First-principles data

WCoNi2 in I-4m2 was studied in r²SCAN, where its volume per atom equals 11.6 Å3/atom.
NaSi2O4(OH)·H2O in Fdd2, orthorhombic was studied in r²SCAN, where its elastic stiffness C44 equals 24.9 GPa, its elastic stiffness C55 equals 21.9 GPa and its elastic stiffness C66 equals 58.5 GPa.
Li2HfAl9 in P4/mmm, tetragonal was studied in r²SCAN, where its volume-specific absorption cross-section σ_abs/V of a small sphere in H₂O (400–700 nm) equals 7.7 μm²/μm³ and its volume-specific absorption cross-section σ_abs/V of a small sphere in H₂O (700–1350 nm) equals 2.9 μm²/μm³.
V2P5 in Pnma, orthorhombic was studied in HSE, where its maximum magnitude of the atomic-sphere moment μ(V) equals 0.70 Bohr magnetons.
Within r2SCAN shifted to the HSE06 gap with spin–orbit coupling, Pb2(BO3)Br in P321, trigonal is found to have an ordinary-ray index of refraction at a wavelength of 589 nm of 2.13 and a refractive index along the c axis at 589 nm of 2.10.
Y2ScInN in P4/mmm, tetragonal was studied in r²SCAN, where its N_4d(E_F) of Y in states/(eV·Y atom) equals 0.64, its N_3d(E_F) of Sc in states/(eV·Sc atom) equals 0.90, its N_5s(E_F) of In in states/(eV·In atom) equals 0.002, its N_5p(E_F) of In in states/(eV·In atom) equals 0.013 and its N_2p(E_F) of N in states/(eV·N atom) equals 0.032.
Within r²SCAN, V2W4Mo in P1 is found to have a volume per atom of 15.1 Å3/atom.
Y2Pt4Ga3 in Cmce, orthorhombic was studied in r²SCAN, where its product of resistivity and electron mean free path along the least favourable axis equals 19.3 ×10⁻¹⁶ Ω m².
Eu2BN2I in P2_1/m, monoclinic was studied in r²SCAN, where its energy above the ground-state hull equals 0.0 meV/atom, its cohesive energy (E_coh) equals 5.04 eV atom⁻¹, its calculated density equals 5.69 g/cm3 and its formation energy E_f calculated with spin–orbit coupling (SOC) equals -1.470 eV atom⁻¹. Measurements on Eu2BN2I (monoclinic) find a density of 5.57 g/cm³ (X-ray density from lattice parameters).
Rb4Au3Cd in Pmm2, orthorhombic was studied in r²SCAN, where its CIELAB lightness L* equals 62, its CIELAB a* (+ red, − green) equals -5, its CIELAB yellow-blue coordinate b* equals -3 and its metric chroma C*_ab equals 6.
Sb2S3 in P21/m was studied in GW (G₀W₀@r2SCAN), where its calculated band gap E_g equals 1.45 eV. As measured, Sb2S3 (Pnma) has a band gap of 1.62 eV.
Within r2SCAN+rVV10, SrSnSe2 in Pmn2_1, orthorhombic is found to have an enthalpy of formation of -1.39 eV atom⁻¹.